Computed values

According to rev-vdW-DF2, Sn3GeO4 (C2/m) (at 6 GPa) has a longest distance from Ge to its first shell of neighbours of 1.914 Å and a change in volume of -13.75 %.

At the DFT (LDA) level, HfSn2GeO8 (Cmm2) (+1.5% uniaxial strain along [100]) shows a longest distance from Ge to its first shell of neighbours of 1.929 Å and a mean transverse strain of -0.266 %.

According to rev-vdW-DF2, Ge4S2SeTe (Pm) (-1% biaxial strain in the (001) plane) has a longest distance from Ge to its first shell of neighbours of 2.809 Å and a strain normal to the (001) plane of 0.437 %.

At the DFT (PBEsol) level, In2GeSiO7 (Cm) (-0.8% biaxial strain in the (100) plane) shows a longest distance from Ge to its first shell of neighbours of 1.756 Å and a strain normal to the (100) plane of 0.836 %.

At the DFT (PBE) level, GeSi3 (Cm) (+2% uniaxial strain along [001]) shows a longest distance from Ge to its first shell of neighbours of 2.504 Å and a mean transverse strain of -0.337 %.

According to DFT (PBEsol), Pt2GeSi (Pmc21) (+1% biaxial strain in the (001) plane) has a longest distance from Ge to its first shell of neighbours of 2.955 Å and a strain normal to the (001) plane of -1.111 %.

According to DFT (PBE), Si4GeSn3 (Cm) (-1.2% biaxial strain in the (001) plane) has a longest distance from Ge to its first shell of neighbours of 2.627 Å and a strain normal to the (001) plane of 0.958 %.

According to DFT (LDA), Ge8Si7C (Cm) (-2.4% uniaxial strain along [001]) has a longest distance from Ge to its first shell of neighbours of 2.429 Å and a mean transverse strain of 0.622 %.